DFT results

Q: What does scalar-relativistic LDA give for the V–Bi pair (neutral atoms, isolated) (lowest electronic state found, relative to the separate atoms) (remark: not checked against measurements)?
A: The interatomic potential at 0.3 Å is 10584.6 eV, the interatomic potential at 0.35 Å is 7047.9 eV, the interatomic potential at 0.4 Å is 4819.0 eV, the interatomic potential at 0.45 Å is 3413.0 eV, the interatomic potential at 0.5 Å is 2487.1 eV and the interatomic potential at 0.6 Å is 1372.5 eV.

Q: What does scalar-relativistic LDA give for the Pd–W pair (neutral atoms, isolated) (lowest electronic state found, relative to the separate atoms) (remark: not checked against measurements; lacks spin-orbit coupling, which matters here)?
A: The interatomic potential at 1.1 Å is 141.3 eV, the interatomic potential at 1.2 Å is 85.70 eV, the interatomic potential at 1.3 Å is 51.41 eV, the interatomic potential at 1.4 Å is 30.00 eV, the interatomic potential at 1.5 Å is 16.78 eV and the interatomic potential at 1.6 Å is 8.689 eV.

Task: estimate the scalar-relativistic MP2 result for an isolated pair of neutral Rb and Cs atoms (lowest electronic state found, relative to the separate atoms) (remark: not checked against measurements).
Answer: interatomic potential at 1.5 Å 53.86 eV, interatomic potential at 1.6 Å 39.33 eV, interatomic potential at 1.8 Å 21.38 eV, interatomic potential at 2 Å 11.76 eV, interatomic potential at 2.2 Å 6.471 eV and interatomic potential at 2.4 Å 3.567 eV

Q: What does scalar-relativistic Hartree-Fock give for an isolated pair of neutral H and Lu atoms (lowest electronic state found, relative to the separate atoms) (remark: not checked against measurements)?
A: The interatomic potential at 1.3 Å is 1.225 eV, the interatomic potential at 1.4 Å is -0.209 eV and the interatomic potential at 1.5 Å is -1.204 eV.

Task: estimate the scalar-relativistic CCSD(T) result for an isolated pair of neutral Ga and W atoms (lowest electronic state found, relative to the separate atoms) (remark: not checked against measurements; lacks spin-orbit coupling, which matters here; less sure, as one determinant describes the pair poorly).
Answer: interatomic potential at 1.6 Å 11.42 eV

Q: What does scalar-relativistic Hartree-Fock give for an isolated pair of neutral Na and Ar atoms (lowest electronic state found, relative to the separate atoms) (remark: not checked against measurements)?
A: The interatomic potential at 2.6 Å is 0.357 eV, the interatomic potential at 2.8 Å is 0.253 eV, the interatomic potential at 3 Å is 0.189 eV and the interatomic potential at 3.25 Å is 0.135 eV.

Task: estimate the scalar-relativistic ωB97M-V result for the Cd–Au pair (neutral atoms, isolated) (lowest electronic state found, relative to the separate atoms) (remark: not checked against measurements).
Answer: interatomic potential at 1.5 Å 37.14 eV, interatomic potential at 1.6 Å 23.79 eV, interatomic potential at 1.8 Å 9.157 eV, interatomic potential at 2 Å 2.882 eV, interatomic potential at 2.2 Å 0.317 eV and interatomic potential at 2.4 Å -0.606 eV

Q: What does scalar-relativistic ωB97M-V give for an isolated pair of neutral F and Fe atoms (lowest electronic state found, relative to the separate atoms) (remark: not checked against measurements)?
A: The interatomic potential at 1.5 Å is -3.351 eV.

Task: estimate the scalar-relativistic LDA result for the Pd–Cs pair (neutral atoms, isolated) (lowest electronic state found, relative to the separate atoms) (remark: not checked against measurements).
Answer: interatomic potential at 2.4 Å -2.417 eV

Q: What does scalar-relativistic CCSD(T) give for an isolated pair of neutral Be and Hg atoms (lowest electronic state found, relative to the separate atoms) (remark: not checked against measurements)?
A: The interatomic potential at 1.8 Å is 2.322 eV, the interatomic potential at 2 Å is 1.082 eV, the interatomic potential at 2.2 Å is 0.498 eV, the interatomic potential at 2.4 Å is 0.230 eV and the interatomic potential at 2.6 Å is 0.106 eV.

Task: estimate the scalar-relativistic PBE0 result for an isolated pair of neutral Be and Se atoms (lowest electronic state found, relative to the separate atoms) (remark: not checked against measurements).
Answer: interatomic potential at 0.8 Å 68.09 eV, interatomic potential at 0.9 Å 44.58 eV, interatomic potential at 1 Å 29.20 eV, interatomic potential at 1.1 Å 18.40 eV, interatomic potential at 1.2 Å 10.71 eV and interatomic potential at 1.3 Å 5.362 eV

Q: What does scalar-relativistic CCSD(T) give for an isolated pair of neutral Ne and Pb atoms (lowest electronic state found, relative to the separate atoms) (remark: not checked against measurements; lacks spin-orbit coupling, which matters here)?
A: The interatomic potential at 0.9 Å is 169.1 eV, the interatomic potential at 1 Å is 109.7 eV, the interatomic potential at 1.1 Å is 70.12 eV, the interatomic potential at 1.2 Å is 44.84 eV, the interatomic potential at 1.3 Å is 28.83 eV and the interatomic potential at 1.4 Å is 18.68 eV.

Q: What does scalar-relativistic r2SCAN give for the Zr–Rh pair (neutral atoms, isolated) (lowest electronic state found, relative to the separate atoms) (remark: not checked against measurements)?
A: The interatomic potential at 0.3 Å is 10689.7 eV, the interatomic potential at 0.35 Å is 7288.6 eV, the interatomic potential at 0.4 Å is 5145.9 eV, the interatomic potential at 0.45 Å is 3611.8 eV, the interatomic potential at 0.5 Å is 2609.6 eV and the interatomic potential at 0.6 Å is 1474.7 eV.

Q: What does scalar-relativistic ωB97M-V give for the Kr–Mo pair (neutral atoms, isolated) (lowest electronic state found, relative to the separate atoms) (remark: not checked against measurements)?
A: The interatomic potential at 0.7 Å is 737.9 eV, the interatomic potential at 0.8 Å is 465.0 eV, the interatomic potential at 0.9 Å is 300.6 eV, the interatomic potential at 1 Å is 196.1 eV, the interatomic potential at 1.1 Å is 129.5 eV and the interatomic potential at 1.2 Å is 86.11 eV.

Task: estimate the scalar-relativistic Hartree-Fock result for the Cd–W pair (neutral atoms, isolated) (lowest electronic state found, relative to the separate atoms) (remark: not checked against measurements).
Answer: interatomic potential at 0.9 Å 427.8 eV and interatomic potential at 1 Å 266.8 eV

Task: estimate the scalar-relativistic ωB97M-V result for the Co–Se pair (neutral atoms, isolated) (lowest electronic state found, relative to the separate atoms) (remark: not checked against measurements).
Answer: interatomic potential at 0.6 Å 815.8 eV, interatomic potential at 0.7 Å 475.5 eV, interatomic potential at 0.8 Å 282.1 eV, interatomic potential at 0.9 Å 167.9 eV, interatomic potential at 1 Å 100.0 eV and interatomic potential at 1.1 Å 60.62 eV

Q: What does scalar-relativistic CCSD(T) give for the I–Ir pair (neutral atoms, isolated) (lowest electronic state found, relative to the separate atoms) (remark: not checked against measurements)?
A: The interatomic potential at 0.5 Å is 4369.2 eV, the interatomic potential at 0.6 Å is 2440.1 eV, the interatomic potential at 0.7 Å is 1410.9 eV, the interatomic potential at 0.8 Å is 839.1 eV, the interatomic potential at 0.9 Å is 519.5 eV and the interatomic potential at 1 Å is 330.0 eV.

Task: estimate the scalar-relativistic ωB97M-V result for the C–Ir pair (neutral atoms, isolated) (lowest electronic state found, relative to the separate atoms) (remark: not checked against measurements).
Answer: interatomic potential at 0.5 Å 705.7 eV, interatomic potential at 0.6 Å 392.3 eV and interatomic potential at 0.7 Å 220.8 eV

Q: What does scalar-relativistic PBE0 give for an isolated pair of neutral Rb and Pd atoms (lowest electronic state found, relative to the separate atoms) (remark: not checked against measurements)?
A: The interatomic potential at 0.7 Å is 839.6 eV, the interatomic potential at 0.8 Å is 514.6 eV, the interatomic potential at 0.9 Å is 312.7 eV, the interatomic potential at 1 Å is 191.1 eV, the interatomic potential at 1.1 Å is 118.7 eV and the interatomic potential at 1.2 Å is 74.78 eV.

Q: What does scalar-relativistic LDA give for the Si–Rh pair (neutral atoms, isolated) (lowest electronic state found, relative to the separate atoms) (remark: not checked against measurements)?
A: The interatomic potential at 1.1 Å is 54.78 eV, the interatomic potential at 1.2 Å is 31.21 eV, the interatomic potential at 1.3 Å is 16.69 eV, the interatomic potential at 1.4 Å is 7.614 eV, the interatomic potential at 1.5 Å is 1.895 eV and the interatomic potential at 1.6 Å is -1.689 eV.

Q: What does scalar-relativistic MP2 give for the Ne–Ir pair (neutral atoms, isolated) (lowest electronic state found, relative to the separate atoms) (remark: not checked against measurements; lacks spin-orbit coupling, which matters here)?
A: The interatomic potential at 1.1 Å is 52.07 eV, the interatomic potential at 1.2 Å is 32.41 eV, the interatomic potential at 1.3 Å is 20.18 eV, the interatomic potential at 1.4 Å is 12.71 eV, the interatomic potential at 1.5 Å is 8.124 eV and the interatomic potential at 1.6 Å is 5.289 eV.

Q: What does scalar-relativistic r2SCAN give for the In–La pair (neutral atoms, isolated) (lowest electronic state found, relative to the separate atoms) (remark: not checked against measurements; r2SCAN's free La atom has a configuration that isn't the lowest in CCSD(T))?
A: The interatomic potential at 1.8 Å is 13.74 eV, the interatomic potential at 2 Å is 5.838 eV, the interatomic potential at 2.2 Å is 1.988 eV, the interatomic potential at 2.4 Å is 0.135 eV, the interatomic potential at 2.6 Å is -1.011 eV and the interatomic potential at 2.8 Å is -1.548 eV.

Task: estimate the scalar-relativistic PBE0 result for the C–Cl pair (neutral atoms, isolated) (lowest electronic state found, relative to the separate atoms) (remark: not checked against measurements).
Answer: interatomic potential at 0.1 Å 7736.0 eV, interatomic potential at 0.125 Å 5443.9 eV, interatomic potential at 0.15 Å 4036.6 eV, interatomic potential at 0.2 Å 2447.6 eV, interatomic potential at 0.25 Å 1584.2 eV and interatomic potential at 0.3 Å 1061.5 eV

Task: estimate the scalar-relativistic PBE0 result for the He–Cl pair (neutral atoms, isolated) (lowest electronic state found, relative to the separate atoms) (remark: not checked against measurements).
Answer: interatomic potential at 2 Å 0.323 eV, interatomic potential at 2.2 Å 0.144 eV, interatomic potential at 2.4 Å 0.060 eV and interatomic potential at 2.6 Å 0.021 eV

Task: estimate the scalar-relativistic Hartree-Fock result for an isolated pair of neutral Mg and Kr atoms (lowest electronic state found, relative to the separate atoms) (remark: not checked against measurements).
Answer: interatomic potential at 1.8 Å 6.388 eV, interatomic potential at 2 Å 3.618 eV, interatomic potential at 2.2 Å 2.215 eV, interatomic potential at 2.4 Å 1.449 eV, interatomic potential at 2.6 Å 0.986 eV and interatomic potential at 2.8 Å 0.682 eV

Task: estimate the scalar-relativistic CCSD(T) result for the Cr–Ga pair (neutral atoms, isolated) (lowest electronic state found, relative to the separate atoms) (remark: not checked against measurements).
Answer: interatomic potential at 0.6 Å 651.2 eV, interatomic potential at 0.7 Å 381.4 eV, interatomic potential at 0.8 Å 237.4 eV, interatomic potential at 0.9 Å 151.1 eV, interatomic potential at 1 Å 96.26 eV and interatomic potential at 1.1 Å 61.54 eV

Task: estimate the scalar-relativistic r2SCAN result for an isolated pair of neutral V and Te atoms (lowest electronic state found, relative to the separate atoms) (remark: not checked against measurements; r2SCAN's free V atom has a configuration that isn't the lowest in CCSD(T)).
Answer: interatomic potential at 1.6 Å 12.54 eV, interatomic potential at 1.8 Å 3.121 eV, interatomic potential at 2 Å -1.169 eV and interatomic potential at 2.2 Å -2.868 eV

Task: estimate the scalar-relativistic LDA result for an isolated pair of neutral Ne and Br atoms (lowest electronic state found, relative to the separate atoms) (remark: not checked against measurements).
Answer: interatomic potential at 1.6 Å 5.084 eV, interatomic potential at 1.8 Å 2.218 eV, interatomic potential at 2 Å 0.878 eV, interatomic potential at 2.2 Å 0.292 eV, interatomic potential at 2.4 Å 0.055 eV and interatomic potential at 2.6 Å -0.029 eV

Task: estimate the scalar-relativistic LDA result for the Mn–Br pair (neutral atoms, isolated) (lowest electronic state found, relative to the separate atoms) (remark: not checked against measurements).
Answer: interatomic potential at 1.2 Å 42.23 eV, interatomic potential at 1.3 Å 25.62 eV, interatomic potential at 1.4 Å 14.90 eV, interatomic potential at 1.5 Å 7.901 eV, interatomic potential at 1.6 Å 3.329 eV and interatomic potential at 1.8 Å -1.469 eV

Q: What does scalar-relativistic MP2 give for the Ar–K pair (neutral atoms, isolated) (lowest electronic state found, relative to the separate atoms) (remark: not checked against measurements)?
A: The interatomic potential at 0.45 Å is 1071.9 eV, the interatomic potential at 0.5 Å is 813.2 eV, the interatomic potential at 0.6 Å is 502.1 eV, the interatomic potential at 0.7 Å is 331.3 eV, the interatomic potential at 0.8 Å is 219.0 eV and the interatomic potential at 0.9 Å is 143.2 eV.

Task: estimate the scalar-relativistic r2SCAN result for the Ba–Pt pair (neutral atoms, isolated) (lowest electronic state found, relative to the separate atoms) (remark: not checked against measurements; lacks spin-orbit coupling, which matters here).
Answer: interatomic potential at 1.2 Å 131.0 eV, interatomic potential at 1.3 Å 81.49 eV, interatomic potential at 1.4 Å 50.07 eV, interatomic potential at 1.5 Å 29.89 eV, interatomic potential at 1.6 Å 16.82 eV and interatomic potential at 1.8 Å 2.920 eV

Task: estimate the scalar-relativistic r2SCAN result for the Mn–Co pair (neutral atoms, isolated) (lowest electronic state found, relative to the separate atoms) (remark: not checked against measurements).
Answer: interatomic potential at 0.6 Å 563.6 eV and interatomic potential at 0.7 Å 305.0 eV